- amorphous InGaZnO4 with a low mass density of 5.24 g cm⁻³, O atom (bonded to 2 In and 2 Zn; 3.88 Å from the defect) at interstitial H (charge -1; as a hydroxyl; nearest metals Zn at 2.7 Å, In at 2.7 Å, Ga at 3.0 Å, Ga at 3.1 Å and In at 3.2 Å): LAK on r²SCAN geometries (remark: such values missed their lab check; a learned potential made the glass; metals trap two of the electrons, and in HSE06 such forms are almost never as stable as charge +1; includes a lasting rearrangement of the glass) ¹⁷O quadrupole coupling constant (C_Q) -3.06 MHz
- amorphous oxide with a metal composition of In:Ga:Zn = 2:1:1, O atom (bonded to 3 In and 1 Zn; 3.50 Å from the defect) at interstitial H (charge -1; as H on metal; nearest metals Zn at 1.6 Å, Ga at 1.8 Å, In at 3.0 Å, In at 3.2 Å and Zn at 3.3 Å): HSE06 on r²SCAN geometries (remark: such values missed their lab check; a learned potential made the glass; usually not the lowest form at this charge; the sign means little, as η is near 1) ¹⁷O quadrupole coupling constant (C_Q) 1.91 MHz
- amorphous oxide with a metal composition of In:Ga:Zn = 3:1:1, O atom (bonded to 1 In and 2 Ga; 2.42 Å from the defect) at an O vacancy holding one H (charge -1; as H on metal; the missing O was bonded to 3 In and 1 Ga; nearest metals Ga at 1.7 Å, In at 2.4 Å, In at 2.6 Å, In at 2.9 Å and In at 3.4 Å): LAK on r²SCAN geometries (remark: such values missed their lab check; a learned potential made the glass; it may ionize in a larger cell; metals trap two of the electrons, and in HSE06 such forms are almost never as stable as charge +1; includes a lasting rearrangement of the glass) ¹⁷O quadrupole coupling constant (C_Q) 4.59 MHz
- amorphous gallium-zinc oxide (2:1 Ga:Zn), O atom (bonded to 3 Ga; 2.85 Å from the defect) at an O vacancy holding two H (charge 0; as two H on metals; the missing O was bonded to 3 Ga; nearest metals Ga at 1.9 Å, Ga at 2.0 Å, Ga at 2.4 Å, Ga at 3.3 Å and Ga at 3.4 Å): LAK on r²SCAN geometries (remark: such values missed their lab check; a learned potential made the glass) ¹⁷O quadrupole coupling constant (C_Q) 5.53 MHz
- In2O3 (amorphous), O atom (bonded to 4 In; 3.02 Å from the defect) at an O vacancy holding one H (charge +1; as H on metal; the missing O was bonded to 3 In; nearest metals In at 2.1 Å, In at 2.3 Å, In at 3.1 Å, In at 3.7 Å and In at 3.9 Å): r²SCAN (remark: such values missed their lab check; a learned potential made the glass; includes a lasting rearrangement of the glass) ¹⁷O quadrupole coupling constant (C_Q) 1.78 MHz, EFG asymmetry parameter η 0.81
- amorphous indium-zinc oxide (1:3 In:Zn), O atom (bonded to 4 Zn; 3.06 Å from the defect) at an O vacancy holding one H (charge +1; as H on metal; the missing O was bonded to 4 Zn; nearest metals Zn at 1.7 Å, Zn at 2.0 Å, Zn at 2.4 Å, Zn at 2.6 Å and Zn at 3.4 Å): LAK on r²SCAN geometries (remark: such values missed their lab check; a learned potential made the glass; includes a lasting rearrangement of the glass) ¹⁷O quadrupole coupling constant (C_Q) -2.00 MHz
- amorphous In-Ga-Zn oxide (In:Ga:Zn = 4:1:1), O atom (neighbours Ga at 1.90 Å (which has 5 O), In at 2.12 Å (5 O), In at 2.17 Å (5 O), In at 2.35 Å (5 O); 3.16 Å from the defect) at an O vacancy (charge +2; the missing O was bonded to 2 In and 2 Zn; nearest metals In at 2.0 Å, Zn at 2.4 Å, In at 2.7 Å, Zn at 2.8 Å and In at 3.4 Å): HSE06 on r²SCAN geometries (remark: such values missed their lab check; a learned potential made the glass; includes a lasting rearrangement of the glass) ¹⁷O quadrupole coupling constant (C_Q) 2.71 MHz, EFG asymmetry parameter η 0.37
- amorphous oxide with a metal composition of In:Ga:Zn = 3:2:1, O atom (bonded to 2 In and 1 Ga; to 3 In and 1 Zn without the defect; 2.42 Å from the defect) at an O vacancy (charge +2; the missing O was bonded to 2 In and 2 Ga; nearest metals In at 2.2 Å, Ga at 2.2 Å, Ga at 2.3 Å, In at 2.4 Å and In at 3.0 Å): LAK on r²SCAN geometries (remark: such values missed their lab check; a learned potential made the glass; includes a lasting rearrangement of the glass) ¹⁷O quadrupole coupling constant (C_Q) 4.54 MHz
- amorphous oxide with a metal composition of In:Ga:Zn = 1:3:6, O atom (bonded to 2 In, 1 Ga and 1 Zn; 2.69 Å from the defect) at interstitial H (charge -1; as H on metal; nearest metals Zn at 1.7 Å, In at 1.8 Å, In at 2.7 Å, Zn at 3.3 Å and In at 3.4 Å): LAK on r²SCAN geometries (remark: such values missed their lab check; a learned potential made the glass; usually not the lowest form at this charge) ¹⁷O quadrupole coupling constant (C_Q) -1.33 MHz
- amorphous oxide with a metal composition of In:Ga:Zn = 4:2:3, O atom (bonded to 1 In, 1 Ga and 1 Zn; 3.99 Å from the defect) at interstitial H (charge +1; as a hydroxyl; nearest metals Zn at 2.5 Å, Zn at 2.5 Å, In at 2.5 Å, Ga at 2.8 Å and Ga at 2.8 Å): LAK on r²SCAN geometries (remark: such values missed their lab check; a learned potential made the glass) ¹⁷O quadrupole coupling constant (C_Q) 4.19 MHz
- amorphous indium-gallium oxide (3:1 In:Ga), O atom (bonded to 2 In and 2 Ga; 3.93 Å from the defect) at interstitial H (charge -1; as a hydroxyl; nearest metals In at 2.5 Å, In at 2.7 Å, In at 2.7 Å, In at 2.7 Å and In at 2.8 Å): HSE06 on r²SCAN geometries (remark: such values missed their lab check; a learned potential made the glass; it may ionize in a larger cell; metals trap two of the electrons, and in HSE06 such forms are almost never as stable as charge +1) ¹⁷O quadrupole coupling constant (C_Q) 2.84 MHz
- amorphous oxide with a metal composition of In:Ga:Zn = 1:1:2, O atom (bonded to 2 Ga and 1 Zn; 2.60 Å from the defect) at interstitial H (charge -1; as H on metal; nearest metals Zn at 1.7 Å, Zn at 1.8 Å, Ga at 2.2 Å, Zn at 2.9 Å and Zn at 3.1 Å): HSE06 on r²SCAN geometries (remark: such values missed their lab check; a learned potential made the glass; usually not the lowest form at this charge; includes a lasting rearrangement of the glass) ¹⁷O quadrupole coupling constant (C_Q) 5.72 MHz
- amorphous oxide with a metal composition of In:Ga:Zn = 1:3:2, O atom (bonded to 2 Ga and 1 Zn; 2.77 Å from the defect) at interstitial H (charge -1; as H on metal; nearest metals Zn at 1.6 Å, Ga at 2.2 Å, Zn at 2.7 Å, Ga at 2.9 Å and In at 3.0 Å): LAK on r²SCAN geometries (remark: such values missed their lab check; a learned potential made the glass; usually not the lowest form at this charge) ¹⁷O quadrupole coupling constant (C_Q) 3.84 MHz
- amorphous indium-gallium oxide (1:1 In:Ga), O atom (bonded to 2 In and 1 Ga; 2.74 Å from the defect) at an O vacancy holding one H (charge +1; as H on metal; the missing O was bonded to 2 In and 1 Ga; nearest metals Ga at 1.7 Å, In at 2.1 Å, In at 2.8 Å, Ga at 3.1 Å and Ga at 3.2 Å): LAK on r²SCAN geometries (remark: such values missed their lab check; a learned potential made the glass) ¹⁷O quadrupole coupling constant (C_Q) 4.62 MHz
- amorphous oxide with a metal composition of In:Ga:Zn = 2:1:2, O atom (bonded to 3 In and 1 Zn; 2.61 Å from the defect) at an O vacancy holding one H (charge -1; as H on metal; the missing O was bonded to 3 In and 1 Ga; nearest metals Ga at 1.6 Å, In at 2.2 Å, In at 2.4 Å, In at 2.5 Å and Ga at 3.4 Å): HSE06 on r²SCAN geometries (remark: such values missed their lab check; a learned potential made the glass; the structure isn't a minimum in HSE06; it may ionize in a larger cell; metals trap two of the electrons, and in HSE06 such forms are almost never as stable as charge +1) ¹⁷O quadrupole coupling constant (C_Q) -1.57 MHz
- amorphous In-Zn oxide (In:Zn = 1:1), O atom (bonded to 2 In and 1 Zn; 2.39 Å from the defect) at interstitial H (charge -1; as a hydroxyl; nearest metals Zn at 2.4 Å, Zn at 2.6 Å, Zn at 2.7 Å, Zn at 2.7 Å and Zn at 2.9 Å): LAK on r²SCAN geometries (remark: such values missed their lab check; a learned potential made the glass; it may ionize in a larger cell; metals trap two of the electrons, and in HSE06 such forms are almost never as stable as charge +1; includes a lasting rearrangement of the glass) ¹⁷O quadrupole coupling constant (C_Q) 4.89 MHz
- Ga2O3 (amorphous), O atom (bonded to 3 Ga; 2.83 Å from the defect) at interstitial H (charge +1; as a hydroxyl; nearest metals Ga at 2.4 Å, Ga at 2.5 Å, Ga at 2.5 Å, Ga at 2.7 Å and Ga at 2.8 Å): LAK on r²SCAN geometries (remark: such values missed their lab check; a learned potential made the glass) ¹⁷O quadrupole coupling constant (C_Q) 5.40 MHz